## hexagonal La2O3 (P-3m1), Hf on La's site next to Y on La's site, charge 0, spin 1/2, about C1 symmetry, nucleus: Hf with 6 O at 2.10 to 2.16 Å, part of the defect, 3.78 Å from the atom with the most spin
PBEsol on HSE06 geometries results
net spin on the atom (in its Voronoi cell): 0.004 electrons

## (Be, Zr)-codoped w-AlN with Be on 16.7% and Zr on 16.7% of cation sites, fully relaxed, one Al32Be8Zr8N48 SQS, lowest unconstrained polarization switching pathway found for 48 f.u.
r2SCAN+rVV10 results
volume per cation site (at the transition state): 21.60 Å³
c/a ratio (at the transition state): 1.552
calculated band gap (at the transition state): 2.43 eV

## o-phase Hf0.5Zr0.5O2(100) on an amorphous SiO2 layer, Zr atom (bonded to 7 O at 1.99 to 2.62 Å; 3.3 Å from the defect's centre; 1.5 Å into the orthorhombic Hf0.5Zr0.5O2 from the interface) at an O vacancy with added N (charge +5; 1.0 Å into the amorphous SiO2 from the interface) in a stack
HSE06 ΔSCF results
remark: atoms' shifts narrowly missed their lab check; one small model of the interface; the alloy is an ordered stand-in; includes a wider rearrangement of the stack; atoms move off their sites; the passivant doesn't stay bonded at the defect
core-level Zr 3d binding-energy shift (relative to the mean line inside the orthorhombic Hf0.5Zr0.5O2 without the defect): 1.52 eV

## hydrogen-passivated Si0.5Ge0.5(100)-2×1 surface with a single H bonded to every dimer atom, etch step (*Ge)2(*GeH)SiH + HCl(g) → (*Ge)(*GeH)SiHCl + *GeH (HCl breaking the Si-Ge back bond), cleavage of the 2.38 Å bond of the Si initially coordinated by H at 1.49 Å and Ge at 2.38, 2.39 and 2.45 Å, cell area 1.22 nm²
HSE06-D3(BJ)//r2SCAN+rVV10 results
remark: r2SCAN+rVV10 missed its lab check on barriers; a lower path may exist; one random arrangement of the alloy
activation barrier (from the adsorbed state): 1.48 eV
transition-state energy (relative to the separated reactants): 1.24 eV
reverse barrier: 1.25 eV
overall barrier (largest rise from any state to a later one): 1.48 eV

## adsorbed CH2CHCH on IrAl(110) (mixed Al/Ir termination, Al precoverage 3.9 nm⁻²), periodic surface cell of 1.02 square nanometres
rev-vdW-DF2 results
net Bader charge on the adsorbate: -1.43 e
work function change on adsorption: 0.06 eV
highest harmonic wavenumber of the adsorbate: 3043 cm-1

## monolayer of GeS isostructural with SnS, at -2% strain along the zigzag axis with the other axis held, in a form that is relaxed from a start with the two planes slid opposite ways, and the metals close together between the chalcogens, on the polar form's lattice
r2SCAN+rVV10 results
remark: not checked against measurements; the gap closes away from the polar form, so it's sensitive to the k-mesh
energy relative to the polar form: 86.23 meV per 4-atom cell

## (-111)-oriented monoclinic HfO2 after surface hydroxylation (2.3 × 10¹⁴ terminal and 2.3 × 10¹⁴ bridging OH groups/cm²), O atom (in C3H8AlO2; bonded to C and Al, and to Hf of the surface) of the adsorbed product of the step O-AlMe(OiPr)* + H2O → O-Al(OH)(OiPr)* + CH4 (earlier: AlMe2(OiPr) monomer binds at O-H and loses Me as CH4), adsorption density 0.76 nm⁻²
r2SCAN ΔSCF on r2SCAN+rVV10 geometries results
remark: its lab check passed, but had no case like this; the product may have lower forms
core-level O 1s binding energy (from the vacuum level of the adsorbate-free surface, calibrated to one measured line): 536.76 eV
core-level O 1s binding-energy shift (relative to the substrate's own line): 1.56 eV
initial-state part of the O 1s shift (relative to the substrate's own line): 0.54 eV
final-state (screening) part of the O 1s shift (relative to the substrate's own line): 1.02 eV

## amorphous oxide with a metal composition of In:Ga:Zn = 3:1:2, O atom (bonded to 2 In and 2 Zn; to 3 In and 1 Zn without the defect; 2.24 Å from the defect) at interstitial H (charge -1; as H on metal; nearest metals Zn at 1.7 Å, In at 1.8 Å, In at 2.8 Å, In at 2.8 Å and Ga at 3.4 Å)
HSE06 on r2SCAN geometries results
remark: such values missed their lab check; a learned potential made the glass; usually not the lowest form at this charge; the sign means little, as η is near 1
quadrupole coupling C_Q of ¹⁷O: -2.05 MHz

## h-boron nitride, C_B–V_N pair, at the measured lattice, charge +1, spin 1/2, about C2v symmetry, nucleus: B with 2 N at 1.42 to 1.47 Å, 2.66 Å from the atom with the most spin, mean of 2 alike
PBEsol on HSE06 geometries results
isotropic ¹¹B hyperfine coupling a: 115 MHz
axial ¹¹B hyperfine coupling b (A∥ = a + 2b): 8.47 MHz
quadrupole coupling eQVzz/h of ¹¹B: 3.23 MHz
net spin on the atom (in its Voronoi cell): 0.142 electrons

## one Cs atom on free-standing monolayer 1T-TiS2 with one S vacancy in the upper face, at the transition state for passing through
r2SCAN+rVV10 results
remark: the spin state depends on the k-mesh
Hirshfeld moment of Cs: 0.01 μB
net spin moment: 2 μB

## formerly bare GaN(10-10) after exchanging 2.0 N per nm² for Br at 3 Br per N, in-plane supercell area: 0.99 nm2
r2SCAN+rVV10 results
remark: from a provisional projection
mean Br-Ga ICOHP (added Br bonded to 2 Ga): -4.08 eV
mean Br-Ga bond order ICOBI (added Br bonded to 2 Ga): 0.58

## amorphous oxide with a metal composition of In:Ga:Zn = 1:3:2, In atom (with a share of the trapped electrons; neighbours O at 2.10, 2.21, 2.23 and 2.56 Å; nearest metal Zn at 2.57 Å; 2.73 Å from the defect) at interstitial H (charge -1; as a hydroxyl; nearest metals Zn at 2.4 Å, Zn at 2.4 Å, Zn at 2.4 Å, Ga at 2.6 Å and In at 2.7 Å)
HSE06 ΔSCF on r2SCAN geometries results
remark: not checked against measurements; a learned potential made the glass; metals trap two of the electrons, and in HSE06 such forms are almost never as stable as charge +1; includes a lasting rearrangement of the glass; without the cell's charged background, about 0.2 eV higher per unit of positive charge
core-level In 3d binding-energy shift (relative to its element's mean in the defect-free film): -0.96 eV

## TiN(001)/P4mm-PbZr0.5Ti0.5O3(001)/TiN(001) capacitor under short-circuit boundary conditions, 16 cation planes thick, ending in (Zr,Ti)O2 below and PbO above, ordered alloy, rock-salt TiN strained to fit the film, abrupt single-domain model, polarized toward the top interface
r2SCAN+rVV10 results
remark: not checked against measurements
mean out-of-plane polar cation-anion offset in the bulk: 0.42 Å

## theta-alumina, K_i, in the energetically most favorable arrangement on its migration route
PBEsol results
remark: not checked against measurements
relaxation volume (charge +1, Fermi level at the valence band top): 18.1 Å³
relaxation volume (charge +1, Fermi level at the conduction band bottom): 25.2 Å³

## HCOO adsorbed on Ru(0001) precovered with 1.3 dmpd per nm², 1.59 nm² cell, dmpd: 2,4-dimethylpentadienyl
RPBE//rev-vdW-DF2 results
remark: the same calculation in rev-vdW-DF2 missed its lab check on clean surfaces; the clean surface's cell may differ in width
change in adsorption energy from the clean surface (positive if weaker): -0.01 eV

## interstitial nitrogen just below the Ni/Si-terminated (010) surface of NiSi, cell axes ordered b < a < c, 5.2 atoms/nm² of N (3 per cell), weakest-bound adatom at its most stable site no deeper than 2.15 Å, remaining adatoms on the surface
rev-vdW-DF2 results
remark: this method missed its lab check on pure metals
energy relative to N on the surface: 2.23 eV